RuTi in Pm-3m, H trapped at a vacancy of Ti; DFT-r2SCAN (remark: not checked against measurements; it has a very soft mode at the vacancy, so its vibrations are rough); log10 of the vacancy concentration per host atom required to trap 50% of the H at 100 °C: -13.9; log10 of the vacancy concentration per host atom required to trap 50% of the H at 400 °C: -8.0; log10 of the vacancy concentration per host atom required to trap 50% of the H at 800 °C: -5.3
NiAl in #221, bound H–vacancy pair, with the vacancy on the Al site,; PBEsol on rescaled r2SCAN geometries (remark: not checked against measurements; the lone vacancy reconstructs, with one Ni atom moved from its own site to a site of Al); log10 of the vacancy concentration per host atom required to trap 50% of the H at 100 °C: -8.7; log10 of the vacancy concentration per host atom required to trap 50% of the H at 400 °C: -4.9; log10 of the vacancy concentration per host atom required to trap 50% of the H at 800 °C: -3.1
MoN in #62, bound H–vacancy pair, with the vacancy on the Mo site,; r2SCAN+rVV10 on rescaled r2SCAN geometries (remark: not checked against measurements); log10 of the vacancy concentration per host atom required to trap 50% of the H at 100 °C: -21.6; log10 of the vacancy concentration per host atom required to trap 50% of the H at 400 °C: -12.2; log10 of the vacancy concentration per host atom required to trap 50% of the H at 800 °C: -7.8
TaC in #225, bound H–vacancy pair, with the vacancy on the C site,; PBEsol on rescaled r2SCAN geometries (remark: not checked against measurements); log10 of the vacancy concentration per host atom required to trap 50% of the H at 100 °C: -30.9; log10 of the vacancy concentration per host atom required to trap 50% of the H at 400 °C: -17.2; log10 of the vacancy concentration per host atom required to trap 50% of the H at 800 °C: -10.9
Mo in #229, H bound to a monovacancy; r2SCAN+rVV10 on rescaled r2SCAN geometries (remark: not checked against measurements); log10 of the vacancy concentration per host atom required to trap 50% of the H at 100 °C: -16.5; log10 of the vacancy concentration per host atom required to trap 50% of the H at 400 °C: -9.6; log10 of the vacancy concentration per host atom required to trap 50% of the H at 800 °C: -6.4
Ni3Al in #221, bound H–vacancy pair, with the vacancy on the Al site,; DFT-r2SCAN (remark: not checked against measurements; run without spin, though r2SCAN would give the crystal moments; run without spin, though it lies lower with spin); log10 of the vacancy concentration per host atom required to trap 50% of the H at 100 °C: -4.2; log10 of the vacancy concentration per host atom required to trap 50% of the H at 400 °C: -3.2; log10 of the vacancy concentration per host atom required to trap 50% of the H at 800 °C: -2.8
ZrSi2 in #63, bound H–vacancy pair, with the vacancy on the Zr site,; PBEsol on rescaled r2SCAN geometries (remark: not checked against measurements; it has a very soft mode at the vacancy, so its vibrations are rough); log10 of the vacancy concentration per host atom required to trap 50% of the H at 100 °C: -6.6; log10 of the vacancy concentration per host atom required to trap 50% of the H at 400 °C: -3.9; log10 of the vacancy concentration per host atom required to trap 50% of the H at 800 °C: -2.6
TiSi2 in #63, bound H–vacancy pair, with the vacancy on the Ti site,; RPBE on rescaled r2SCAN geometries (remark: not checked against measurements); log10 of the vacancy concentration per host atom required to trap 50% of the H at 100 °C: -4.9; log10 of the vacancy concentration per host atom required to trap 50% of the H at 400 °C: -2.7; log10 of the vacancy concentration per host atom required to trap 50% of the H at 800 °C: -1.7